Simulation summary

compound  space group  case  method  remark  result
CoNiSn<sub>4</sub> intermetallic  R-3m  (11-20)-oriented surface, thickness t = 8.7 Å  r2SCAN  -  surface energy per unit area 0.87 J m⁻²
magnesium scandium chromium sulfide MgScCrS<sub>4</sub>  Imma  zirconium dopant on a scandium site (Zr<sub>Sc</sub>), 1/4 substitution  PBEsol  doubtful: the moment doesn't fit the electron count, so bands are partly filled on this k-mesh  net spin magnetization integrated over the cell 12.38 μB; largest local magnetic moment (spin contribution) 2.814 μB
Ba<sub>3</sub>Pd<sub>3</sub>Cu intermetallic  C2/m  -  HSE06  -  computed energy band gap 0.00 eV
Pd<sub>6</sub>Ba<sub>2</sub>GeAs  R-3m  (11-20)-oriented surface, thickness t = 13.3 Å  HSE06  -  computed energy band gap 0.00 eV
cesium bromide CsBr<sub>2</sub>  I4/mmm  -  HSE06  -  cell volume per atom 48.5 Å³/atom
Cs2NaNbOF5  I4mm  V substituting for Nb, 1 in 4  PBEsol  -  electronic density of states near the Fermi level (within about 0.4 eV) 0.167 states/eV per atom; largest local magnetic moment (spin contribution) 0.965 μB
ordered In<sub>0.5</sub>Al<sub>0.5</sub>Cl<sub>3</sub>  C2  freestanding sheet, 4-layer  HISS  -  electron affinity (EA) 3.46 eV
Al<sub>5</sub>GaAs<sub>5</sub>Sb  Pm  selenium dopant on an arsenic site (Se<sub>As</sub>) (site 5 of 5), 1/20 substitution  LDA  doubtful: it includes the strain energy of another functional's geometry  substitution energy E<sub>sub</sub> 0.43 eV
Pb<sub>6</sub>STe<sub>5</sub>  C2/m  -  HSE06  -  lattice parameter a 23.58 Å; b-axis lattice constant 4.542 Å; c 7.867 Å; density ρ 7.999 g/cm3; average nearest-neighbor distance 3.160 Å; interaxial angle β in the conventional cell 109.5 °
Mg4Pd3  R-3  -  HISS  doubtful  electronic density of states near the Fermi level (within about 0.4 eV) 0.313 states/eV per atom
HfCu<sub>2</sub>S<sub>2</sub>Se  C2/m  (001)-oriented surface, thickness t = 6.6 Å  r2SCAN  -  ionization potential (IP) 4.48 eV
ordered Hf<sub>0.5</sub>Zr<sub>0.5</sub>Pt<sub>8</sub>  C2/m  -  GFN1-xTB (tight binding)  -  excess enthalpy over a mechanical mixture of I4/mmm HfPt<sub>8</sub> and I4/mmm ZrPt<sub>8</sub> 0.906 meV atom⁻¹
BaCuBi intermetallic  I4<sub>1</sub>md  (110)-oriented surface, thickness t = 6.6 Å  HISS  -  computed energy band gap 1.02 eV
gallium aluminum arsenide Ga<sub>2</sub>AlAs<sub>3</sub>  C222<sub>1</sub>  silicon dopant on a gallium site (Si<sub>Ga</sub>) (site 1 of 2), 1/8 substitution  PET-MAD-S 1.6 (machine-learned potential)  -  substitution energy E<sub>sub</sub> 0.89 eV
Ni<sub>2</sub>Co<sub>2</sub>CeLa<sub>3</sub>N<sub>2</sub>  Fmmm  -  PBEsol  -  cell volume per atom 18.0 Å³/atom
CaH<sub>4</sub>SeO<sub>6</sub>  C2/c  neutral vacancy on the hydrogen sublattice (V<sub>H</sub>) (site 1 of 2), 24-atom supercell  PBEsol+SOC  -  net spin magnetization integrated over the cell 1 μB; largest local magnetic moment (spin contribution) 0.683 μB; magnitude of the largest atomic orbital magnetic moment 0.012 μB
Ti3Ni2Si3  Cmcm  neutral Ti vacancy (15-fold site), 48-atom cell, from the pure elements  PBEsol  -  E<sub>f</sub> 3.72 eV
La<sub>4</sub>PtCu<sub>3</sub> intermetallic  Pmm2  -  r2SCAN  -  electronic density of states near the Fermi level (within about 0.4 eV) 0.865 states/eV per atom; Hill-averaged shear modulus G<sub>H</sub> 10.76 GPa; VRH Young's modulus 30.37 GPa; ν<sub>VRH</sub> 0.411; polycrystalline longitudinal elastic wave velocity v<sub>l</sub> 3.030 km s⁻¹; transverse acoustic velocity v<sub>T</sub> in polycrystalline form 1.179 km s⁻¹
magnesium bismuth oxide MgBiO<sub>3</sub>  R-3  (11-20)-oriented surface, thickness t = 8.4 Å  PBEsol  -  ionization potential (IP) 6.05 eV
Au3Sn3BiSb2  P1  -  MACE-MPA-0 (machine-learned potential)  -  cell volume per atom 26.7 Å³/atom
Nb<sub>8</sub>Mn intermetallic  I4/mmm  (100)-oriented surface, thickness t = 4.8 Å  PBEsol  -  electron work function 3.80 eV
V<sub>3</sub>Cr<sub>4</sub> intermetallic  R3m  titanium dopant on a vanadium site (Ti<sub>V</sub>) (site 1 of 3), 1/12 substitution  r2SCAN  -  electronic density of states near the Fermi level (within about 0.4 eV) 0.891 states/eV per atom
germanium ditelluride (GeTe<sub>2</sub>)  I-42d  (110)-oriented surface, thickness t = 12.4 Å  HSE12  -  ionization potential (IP) 5.47 eV
potassium niobate (KNbO<sub>3</sub>)  Pm  -  HSE06  -  computed maximum gap around the Fermi energy 3.423 eV; computed highest occupied to lowest unoccupied eigenvalue gap 3.423 eV